First-principles data

r2SCAN+rVV10 predicts that La₄O₁₉Re₆(110) (space group No. 197) has a surface energy γ of 1.54 J m⁻². r2SCAN+D4 predicts that Sb₄Te (space group No. 166) has a calculated E_g of 0.00 eV. r²SCAN predicts that Mn2HfO7 (space group Pa-3) has an atomic volume of 16.9 Å³ per atom. r²SCAN gives LiPt₃ (space group No. 65) a density of 17.07 g/cm^3, an energy relative to the most stable decomposition products of -45 meV atom⁻¹, an atomisation energy per atom of 5.13 eV atom⁻¹ and a DOS at the Fermi level of 0.62 per eV per atom. r²SCAN predicts that CoZn (space group No. 141) has a density of 8.51 g/cm^3, an energy relative to the most stable decomposition products of 107 meV atom⁻¹, an atomisation energy per atom of 3.05 eV atom⁻¹ and a DOS at the Fermi level of 0.77 per eV per atom. the study of a defect (r2SCAN, against HSE06's band edges, with one trapped carrier's self-interaction removed) gives Be on Al's site in chalcopyrite AgAlSe2 (space group I-42d) a dopant formation energy at mid-gap of 0.14 eV. r²SCAN gives CN₄Si₂(111) (space group No. 41) (remark: may be polar) a surface energy γ of 1.72 J m⁻². r2SCAN+rVV10 gives Ge₄₀Sb₇ (space group No. 157) a bulk elastic modulus of 60 GPa. r²SCAN gives In₄Pt₂Zr₅(011) (space group No. 58) a surface energy γ of 1.47 J m⁻². r2SCAN+rVV10 predicts that S₁₂Ta₇ (space group No. 162) has a density of 7.84 g/cm^3, an energy relative to the most stable decomposition products of 15 meV atom⁻¹, an atomisation energy per atom of 6.26 eV atom⁻¹ and a DOS at the Fermi level of 0.37 per eV per atom. an optimally tuned hybrid (PBE-based, with a spin-orbit correction) gives GaInLi₂Te₄ (space group No. 82) a calculated band gap indirectness (E_dir − E_g) from the optimally tuned hybrid of 0.00 eV. r²SCAN predicts that Y2PdSe (space group Cmcm) has a formation energy from the elements of -1.47 eV atom⁻¹. r²SCAN gives RaCu2GeSe2S2 (space group P3121) a density of 5.61 g/cm^3, an energy relative to the most stable decomposition products of 30 meV atom⁻¹ and an atomisation energy per atom of 3.88 eV atom⁻¹. an optimally tuned hybrid gives TlErZnS3 (space group Cmcm) (remark: 4f levels left out) a calculated E_g of 3.50 eV. r²SCAN gives Ni₅O₁₂Pt₃ (space group No. 1) (remark: the magnetic order is undecided) a maximum on-site magnetic moment of 1.60 μ_B, a magnetization of 0.24 T, a magnitude of the spin polarization at the Fermi level of 100 % and a min(E_non-FM) − E_FM of -3 meV per magnetic atom. r²SCAN gives GaSbTi (space group No. 129) a density of 6.88 g/cm^3, an atomisation energy per atom of 3.70 eV atom⁻¹ and a DOS at the Fermi level of 0.71 per eV per atom. r2SCAN+rVV10 predicts that Bi₂S₃ (space group No. 186) has a calculated band gap E_g of an isolated single layer of 1.41 eV. r²SCAN gives Be₂Ru₂Th(010) (space group No. 70) a surface energy γ of 1.71 J m⁻². r²SCAN predicts that SbZr₃(110) (space group No. 82) has a workfunction of 3.40 eV. r2SCAN+rVV10 predicts that Ag5ScIn4S10 (space group I-42d) has a net magnetization of 0.00 Bohr magnetons per atom. HSE06 predicts that Cu2ScInO4 (space group P-3m1) has a net magnetization of 0.00 Bohr magnetons per atom. DD-r2SCANH with spin-orbit coupling predicts that Be₂HgSe₃ (space group No. 9) has a calculated E_g of 2.77 eV. r²SCAN gives Pt₂Re(013) (space group No. 71) a surface energy γ of 2.31 J m⁻². r²SCAN gives AsHfO₅Tl(201) (space group No. 33) (remark: may be polar) a surface energy γ of 0.88 J m⁻².